DFT results

DFT-r2SCAN predicts that FeHfSi [P-62m] has a Hf 5d PDOS per atom integrated over occupied states of 3.3, a normalized first moment of the occupied Hf 5d projected density of states about E_F of -2.67 eV, a Fe 3d PDOS per atom integrated over occupied states of 6.8, a normalized first moment of the occupied Fe 3d projected density of states about E_F of -2.20 eV, a Si 3p PDOS per atom integrated over occupied states of 3.1 and a normalized first moment of the occupied Si 3p projected density of states about E_F of -3.55 eV.
DFT-r2SCAN gives NbSn2 [Fddd] a C11 of 165 GPa, a C12 of 79.4 GPa, a C13 of 59.5 GPa, a C22 of 179 GPa, a C23 of 65.8 GPa and a C33 of 184 GPa.